Calculated properties

[r²SCAN] wurtzite AlN, B–Ge complex (B_Al–Ge_Al), net charge -1 e (remark: such values missed their lab check, which had only other elements): initial-state Al 2p core-level shift (CLS) in binding energy vs. pristine bulk, mean over 2 atoms 2.4 Å from the defect centre = -0.56 eV, initial-state Al 2p core-level shift (CLS) in binding energy vs. pristine bulk, mean over 2 atoms 3.0 Å from the defect centre = -0.93 eV, initial-state Al 2p core-level shift ΔE_B with respect to the perfect crystal for the atom at 3.7 Å from the defect centre = -0.28 eV, initial-state Al 2p core-level shift (CLS) in binding energy vs. pristine bulk, mean over 2 atoms 3.8 Å from the defect centre = -0.34 eV, initial-state Al 2p core-level shift ΔE_B with respect to the perfect crystal for the atom at 4.0 Å from the defect centre = -0.88 eV, initial-state Al 2p core-level shift (CLS) in binding energy vs. pristine bulk, mean over 2 atoms 4.3 Å from the defect centre = -0.44 eV
[r²SCAN] corundum (Al2O3), Fe interstitial defect (Fe_i), net charge +2 e (remark: such values missed their lab check, which had only other elements; the ground state's spin is unsure): initial-state Al 2p core-level shift (CLS) in binding energy vs. pristine bulk, mean over 2 atoms 2.2 Å from the defect centre = 1.01 eV, initial-state Al 2p core-level shift (CLS) in binding energy vs. pristine bulk, mean over 6 atoms 2.8 Å from the defect centre = 0.85 eV